First-principles data

Within rev-vdW-DF2, the reaction CH3OH* → CH3O* + H* on Ru(0001) precovered with 2.9 tmm per nm² (1.02 nm² cell, tmm: trimethylenemethane) is found to have a length of the breaking O-H bond in the transition state of 1.44 angstrom, a ν‡ (magnitude of the imaginary frequency, fixed slab) of 912 cm⁻¹, a net QTAIM charge on the adsorbate in the transition state of -0.45 e and a ZPE correction to the forward barrier of -0.19 eV.